Calculated properties

| compound | space group | theory | energy of mixing from Ba2Hf3O8 and Ba2Zr3O8 in the C2/m structure [meV/atom] |
|---|---|---|---|
| monoclinic Zr<sub>2</sub>HfBa<sub>2</sub>O<sub>8</sub> | No. 12 | OFR2 | -4.000 |